DFT (r2SCAN) gives a pair made of a Na dopant on a Cd site and an Ag dopant on a Cd site in zinc-blende CdTe (charge 0, Cs symmetry, local vibrational mode: the 3rd highest of 4 found about its light atoms) (remark: may lie within the host's longitudinal optical band) a fraction of the mode's kinetic energy localized on the defect's Na atom of 0.14, a kinetic energy fraction of the mode localized on the larger contributor of the 2 Cd neighbors at 3.35 Å from the defect Na of 0.11, a squared amplitude of the normalised mass-weighted eigenvector on a Cd atom 3.35 Å from the defect Na, smaller of 2 such values of 0.10, a kinetic energy distribution (KED) fraction for one cadmium atom in the vicinity of the defect of 0.09, a fractional contribution to the kinetic energy of the mode from one silver atom located 3.18 Å from the defect sodium of 0.06 and a kinetic energy fraction of the mode localized on the larger contributor of the 2 Te neighbors at 3.12 Å from the defect Na of 0.05.
harmonic transition-state theory on optB88-vdW//rev-vdW-DF2 gives the reaction Al(acac)(CH3)2* → Al(CH3)2* + acac* on Al/Cu-terminated θ-CuAl2(101) (acac: acetylacetonate) (remark: the same calculation in rev-vdW-DF2 missed its lab check on barriers; the barrier may be far too high, as the path may not begin at the reactant's lowest pose; DFT didn't follow the whole path) a log10 of the forward rate constant in s⁻¹ at 200 °C of 6.4, a log10 of the forward rate constant in s⁻¹ at 300 °C of 7.7, a log10 of the forward rate constant in s⁻¹ at 400 °C of 8.7, a log10(k<sub>rev</sub>/s⁻¹) at 300 °C, per site at unit coverages of 8.2 and a log10 of the reaction probability per incident gas molecule at 300 °C of -1.1.